{"formula": "Zr4Zn2O", "sg": "C2/m", "case": "(31-1) facet", "xc": "DFT (r2SCAN)", "adsorption energy of whole H2 in r2SCAN [eV]": -0.46}
{"formula": "layered double perovskite La2CuSnO6", "case": "(001) facet", "xc": "DFT (r2SCAN)", "adsorption energy of whole H2 in r2SCAN [eV]": -0.19}
{"formula": "chalcopyrite ZnSiAs2", "case": "(102) facet", "xc": "DFT (r2SCAN)", "adsorption energy of whole H2 in r2SCAN [eV]": -0.05}
{"formula": "BeCdGe2As4", "sg": "I-4", "case": "(100) surface", "xc": "DFT (r2SCAN)", "adsorption energy of whole H2 in r2SCAN [eV]": -0.05}